With PBEsol, we obtain for orthorhombic GeSe2SiTh2 (space group Immm) (remark: doubtful: the cell and its end members may not have kept one structure) a mixing energy relative to ThSiSe and ThGeSe in the I4/mmm structure of 2.782 meV per atom.